The (001) surface of YScPd (space group Pnma) (ending in Y over Pd) was studied in r²SCAN, where its direction-averaged surface stress (tensile positive) equals 0.9 N/m. Within r2SCAN+rVV10, a (110) slab of antiperovskite La$_{3}$AlN (space group Pm$\bar{3}$m) (terminated by a half layer of La, with LaAlN beneath) is found to have a direction-averaged surface stress (tensile positive) of 1.2 N/m. Pr on Sc's site in Sc2TeSe2 (space group Immm) (in the growth that favours it most) was studied in r2SCAN+rVV10 with HSE06 band edges, where its defect formation energy at the valence band maximum (q = 0) equals 0.83 eV. Within r²SCAN, the (110) surface of Bi3InMo2O12 (space group C2/c) (ending in O over O, Mo, half a plane of O, O, O, Bi and Bi, from the bulk band edges) is found to have an IP of 8.34 eV. Within r²SCAN, the (101) face of NdCu4Al8 (space group No. 139) (terminated by Al over NdCu2Al2) is found to have a workfunction of 4.01 eV. A (10$\bar{1}$0) slab of Sr$_{4}$Ta$_{2}$O$_{9}$ (space group P6$_{3}$/m) (terminated by 2 Sr (out of Sr$_{2}$Ta$_{2}$), with 2 O, O, O, 2 Ta (out of Sr$_{2}$Ta$_{2}$) and 2 O beneath) was studied in r²SCAN, where its out-of-plane displacement of outer strontium atoms (positive away from the slab centre) equals -0.18 Å. The La$_{\mathrm{In}}$ defect in LaInGeS$_{4}$ (space group P2$_{1}$) was studied in r2SCAN+rVV10 with HSE06 band edges (remark: further charges may be stable), where its charge-state transition level (0/2+) referenced to the VBM equals 1.14 eV and its charge-state transition level (0/2+) under the CBM equals 1.03 eV. Li2Mg(SeO3)2 (space group P-3) was studied in r2SCAN+rVV10, where its electron affinity of the monolayer equals 0.71 eV, its out-of-plane distance between a layer's outermost nuclei equals 3.93 Å, its monolayer strain on release from the crystal equals -0.2 %, its layer-to-layer distance in the crystal equals 6.22 Å and its shortest distance between atoms in adjacent layers equals 3.45 Å.